First-principles data

Q: What does PBEsol on rescaled r²SCAN geometries give for a freestanding nanowire (growth direction [100], diameter 0.43 nm) of iridium (Ir) (space group Fm-3m) (4-atom repeat unit)?
A: The largest atomic magnetic moment is 0.84 μB and the net sum of the atomic magnetic moments (per 4-atom cell) is 3.36 μB.

Q: What does DFT-PBEsol give for the band of the antisymmetric N-C stretch of CH3 bonded to N (mixed with the skeletal bend at Ge bonded to three Ge and N; rock of CH3 bonded to N; one mode per cell) at the reacting site after the step Ge-H* + SiMe3(NMe2) → Ge-NMe2* + SiHMe3 on 2×1-reconstructed (100) face of germanium with one hydrogen atom chemisorbed on every dimer atom (1.3 nm² surface cell) (remark: the product may have lower forms)?
A: The harmonic wavenumber is 1187 cm-1.

Task: estimate the rev-vdW-DF2//r²SCAN+rVV10 result for the reaction Hf(NEtMe)4 → C12H31HfN4* + H* (by C-H scission; Hf(NEtMe)4 = tetrakis(ethylmethylamido)hafnium) at a full inhibitor layer of ethanol (bound by EtOH → C2H5O* + ½ H2; 6.7 per nm²) on W(110) (clean surface) (surface cell area 1.48 nm²) (remark: not checked against measurements; an unconfirmed saddle; the inhibitors move aside, over an unknown barrier).
Answer: transition-state energy (relative to the separated reactants) 2.05 eV, activation barrier (from the adsorbed state) 2.70 eV and shift of the transition-state energy by the inhibitor (inhibited less uninhibited surface, each at its best site) 4.87 eV

Q: What does r²SCAN-D4//ωB97X-D3(BJ) give for the gas-phase dissociative electron attachment e⁻ + GeHMe3 → GeHMe2 + CH3⁻ (remark: not checked against measurements)?
A: The thermochemical threshold energy at 0 K is 3.27 eV.

Q: What does PBEsol on rescaled r²SCAN geometries give for the V_Ni–F complex in trinickel aluminide (Ni3Al) (space group Pm-3m) (1 Al and 2 Ni around the F atom, energy to form the vacancy counted, F2 gas as the F source, removed Ni placed in a pure Ni reservoir) (remark: not checked against measurements; run without spin, though r2SCAN would give the crystal moments)?
A: The solution energy (without zero-point energy) is 0.24 eV and the solution energy (with zero-point energy from r2SCAN) is 0.25 eV.

Task: estimate the r²SCAN+rVV10 result for the reaction AlCl2* + F* + SiCl4(g) → AlCl3* + SiFCl3(g) at the added Al atom (originally bonded to 5 F) on α-AlF3(01-12) decorated with a single added AlF3 unit (1.92 nm² supercell) (remark: not checked against measurements; a state may be metastable).
Answer: reaction energy of the ligand's uptake -0.02 eV

Task: estimate the DFT-r2SCAN result for an O atom (bonded to 3 In and 1 Ga at 1.86 to 2.27 Å) in amorphous In-Ga mixed oxide with a molar In-to-Ga ratio of 3:1 (pristine, quenched model 2) (remark: such values missed their lab check; a learned potential made the glass).
Answer: quadrupole coupling C_Q of ¹⁷O -1.90 MHz and field-gradient asymmetry η 0.55

Task: estimate the a collision-limit estimate on r²SCAN-D4//PBE0-D3(BJ) result for the gas-phase reaction WCl5(NMe2) → WCl4(NMe2) + Cl (remark: not checked against measurements).
Answer: log10 of an upper bound on the high-pressure rate constant in s⁻¹ (200 °C) -9.9, log10 of an upper bound on the high-pressure rate constant in s⁻¹ (300 °C) -5.2 and log10 of an upper bound on the high-pressure rate constant in s⁻¹ (400 °C) -1.9

Task: estimate the HSE06 on r²SCAN geometries result for an O atom (bonded to 4 In; 3.41 Å from the defect) at an O vacancy (charge 0; the missing O was bonded to 3 In and 1 Zn; nearest metals In at 1.5 Å, Zn at 1.8 Å, In at 2.3 Å, In at 2.9 Å and Zn at 3.3 Å) in In-Ga-Zn oxide (amorphous, 5:1:6 metal atomic ratio) (remark: such values missed their lab check; a learned potential made the glass).
Answer: quadrupole coupling C_Q of ¹⁷O -1.72 MHz

Q: What does DFT-HSE06 give for a vacancy of O next to a vacancy of Si in Si2N2O (space group Cmc21) (charge 0, spin 1, about C1 symmetry, nucleus: Si with 1 O at 1.64 Å and 3 N at 1.71 to 1.74 Å, 4.55 Å from the atom with the most spin) (remark: the ground state is unsure)?
A: The net spin on the atom (in its Voronoi cell) is 0.014 electrons, the net s spin on the atom (in its PAW sphere) is -0.002 electrons, the net p spin on the atom (in its PAW sphere) is -0.003 electrons and the net d spin on the atom (in its PAW sphere) is 0.010 electrons.

Task: estimate the transition-state theory on optB88-vdW//r²SCAN+rVV10 result for (cyclopentadienyl)tris(dimethylamido)hafnium adsorbed on a full inhibitor layer of hexafluoroacetylacetone (enol) (bound by Hhfac → C5HO2F6* + ½ H2; 2.5 per nm²) on Ru(0001) (clean surface) (surface cell area 1.57 nm²) (remark: not checked against measurements; with estimated vibrations).
Answer: Arrhenius activation energy of molecular desorption (250 °C) 0.93 eV, log10 of the rate constant of molecular desorption in s⁻¹ (150 °C) 8.0, log10 of the rate constant of molecular desorption in s⁻¹ (250 °C) 10.1 and log10 of the rate constant of molecular desorption in s⁻¹ (350 °C) 11.5

Q: What does rev-vdW-DF2 give for F substituting for one Mo atom at a depth of 4.6 Å in Mo(100) (F shifts off the site during geometry optimization)?
A: The height of F above the clean surface's top atoms is -4.55 Å, the displacement of F from the lattice site is 1.03 Å, the distance from F to the nearest Mo is 2.20 Å, the Bader charge of F is -0.77 e and the largest displacement of a host atom is 0.08 Å.